Compound	Symmetry	Theory	Result
RbUS2	R-3m	r2SCAN+rVV10	electrons per atom (filled shells, Rb 4p) 6.0; band centre from the Fermi level (filled shells, Rb 4p) -12.52 eV; electrons per atom (filled shells, U 6d) 2.1; electrons per atom (filled shells, U 5f) 3.1; band centre from the Fermi level (filled shells, U 5f) -0.66 eV; electrons per atom (filled shells, S 3p) 4.7
Cs6I5	C2/m	r2SCAN+rVV10	electrons per atom (filled shells, Cs 5p) 6.0; band centre from the valence band top (filled shells, Cs 5p) -10.67 eV; electrons per atom (filled shells, I 5p) 5.8; band centre from the valence band top (filled shells, I 5p) -4.13 eV